Ta2GaC (space group R-3m) | HSE12s | calculated band gap 0.00 eV